DFT results

harmonic transition-state theory on rev-vdW-DF2 run on elementary step SiH(CH3)3(ad) → Si(CH3)3(ad) + H(ad) on acac-modified Ru(0001) (ligand density 2.5 nm⁻²), 1.59 nm² cell, acac: acetylacetonate (remark: this method missed its lab check on clean surfaces' barriers; the barrier may be far too high, as the top wasn't joined to the reactant; any barrier to entering the layer is left out; no saddle, as the path falls straight to the products; may be too fast, as any rise to the separated fragments isn't counted) finished: log10 of the reactive sticking coefficient at 300 °C, neglecting site blocking by the layer = -4.5
r²SCAN run on diamond (C), substitutional oxygen adjacent to substitutional oxygen, charge -1, Cs but nearly C2h symmetry, atom: the defect's O with the shorter distance to its nearest C, with 2 C as neighbours finished: highest local vibrational mode (LVM) frequency with only this atom allowed to move = 931 cm-1, Einstein wavenumber along the intermediate principal axis (all other atoms fixed) = 767 cm-1, ν̃_E (softest axis, all other atoms fixed) = 402 cm-1
ωB97M-V//ωB97X-D3(BJ) run on gas-phase ion-pair formation e⁻ + MnCp(CO)(PH3) → Mn(CO)(PH3)⁺ + Cp⁻ + e⁻ (remark: not checked against measurements; a ground state's spin is unsure) finished: 0 K thermochemical limit for the reaction = 7.34 eV
r2SCAN+rVV10 run on hexagonal 2H-MoS2 (P63/mmc) with S sites 2.08% occupied by Se (7.7×10²⁰ dopants/cm³), neutral impurities arranged periodically in the bulk layered host, at the pure host's r2SCAN+rVV10 lattice constants (remark: not checked against measurements) finished: mean linear strain ε_lin if the fixed-cell constraint were released = 0.113 %, relative change in lattice parameter c on relaxing the cell = 0.182 %, linear strain transverse to c on releasing the cell constraint = 0.079 %, linear lattice strain per unit dopant concentration = 1.48 Å^3, calculated lattice-strain component of ΔE_g upon doping = 0.008 eV
LC-ωPBE-D3(BJ)/SMD//B3LYP-D4 run on H3O⁺-assisted Si–O bond cleavage by H3PO4 in the low-k organosilicate cluster model Si(OSiH3)(CH3)2-OSiH3 in aqueous solution, 3 additional explicit water molecules, 1 M preassociated etchant, direct pathway without an adduct, not the lowest pathway found (remark: this method missed its lab check) finished: Δ‡G at 25 °C (greatest increase from the reactants or any preceding local minimum) = 88.2 kJ mol⁻¹
GGA-PBEsol run on α-cristobalite SiO2(101) with 4.9 single silanols per nm², band of the Si-O stretch of OH bonded to Si (mixed with the bend of OH bonded to Si; motion of the slab's own bonds; 8 modes per cell) at the reacting site before the step O-H* + HfI4 → O-HfI3* + HI, 1.6 nm² cell finished: avg. bond length (stretching bonds) = 1.641 Å
r²SCAN run on amorphous In-Ga-Zn oxide (In:Ga:Zn = 3:1:2), Ga atom (bonded to 5 O; to 4 O without the defect; 3.99 Å from the defect) at an O vacancy holding one H (charge -1; as H on metal; the missing O was bonded to 1 In and 3 Zn; nearest metals Zn at 1.7 Å, Zn at 1.9 Å, In at 2.0 Å, Zn at 2.1 Å and Zn at 3.3 Å) (remark: such values missed their lab check; a learned potential made the glass; it may ionize in a larger cell; metals trap two of the electrons, and in HSE06 such forms are almost never as stable as charge +1) finished: C_Q(⁷¹Ga) = 21.8 MHz, asymmetry parameter of the nuclear quadrupole interaction = 0.44
HSE run on cubic SrTiO3 (space group Pm-3m), interstitial Ag (remark: a lower state may be missing; this method missed its lab check on levels) finished: ZPL (e⁻ capture at q = +2) = 1.70 eV, relaxation energy for electron capture in charge state +2 = 1.28 eV, average phonon energy ⟨ħω⟩ for electron trapping at a defect of charge +2 = 72 meV, lower bound on the Huang–Rhys factor S for electron capture in charge state +2 = 17.7, classical electron capture barrier for charge state +2 = 0.03 eV
HSE06-D3(BJ)//r2SCAN+rVV10 run on PdCl2 (bulk) (space group Pnnm), etch reaction PdCl2(s) + NMe3(g) → PdCl2(NMe3)(g) (remark: only r2SCAN+rVV10 has a lab check's verdict) finished: overall reaction energy per removed atom = 1.23 eV
r²SCAN run on amorphous Ga-Zn-O with Ga:Zn = 1:5, O atom (bonded to 4 Zn; 3.24 Å from the defect) at an O vacancy holding two H (charge 0; as two H on metals; the missing O was bonded to 4 Zn; nearest metals Zn at 2.0 Å, Zn at 2.1 Å, Zn at 2.4 Å, Zn at 2.8 Å and Zn at 2.9 Å) (remark: such values missed their lab check; a learned potential made the glass; includes a lasting rearrangement of the glass) finished: oxygen-17 quadrupolar coupling C_Q = 2.76 MHz, asymmetry parameter of the nuclear quadrupole interaction = 0.88
LC-ωPBE-D3(BJ)/SMD//B3LYP-D4 run on aqueous cleavage of the Ge-Ge bond of Ge(OGeH3)2(GeH3)-GeH3 (a cluster model of germanium under its native oxide) by F⁻, microsolvated by 3 additional H2O, c(etchant) = 1 mol/L, direct path without an adduct (remark: this method missed its lab check; ωB97M-V's barriers for Ge and SiGe are far above those from measured etch rates) finished: Δ‡G at 25 °C (greatest increase from the reactants or any preceding local minimum) = 136.5 kJ mol⁻¹, log10 of the per-bond transition state theory rate in s⁻¹ at 25 °C in 1 M etchant = -11.1
r2SCAN+rVV10 run on As2Se3 (amorphous), one CO molecule, diffusion bottleneck in a single cell, its center 2.23 Å from the closest atom of the guest-free glass, closest contact d(C–Se) = 3.00 Å (remark: a learned potential made the glass; a lower path may be missing) finished: length of the diffusive jump over the energy barrier = 3.1 Å, maximum net host-atom displacement Δr_max for the jump = 0.9 Å, energy barrier for that single jump from its higher-energy side at coarser settings = 0.07 eV, single-hop migration barrier from the deeper site (coarser settings) = 0.25 eV